Simulation summary

[PBE+D3(BJ)] ReWS3Se (space group P3m1) (remark: doubtful: the cell and its end members may not have kept one structure): ΔH_mix relative to W2S3Se (P3m1) and Re2S3Se (P3m1) = 24.72 meV atom⁻¹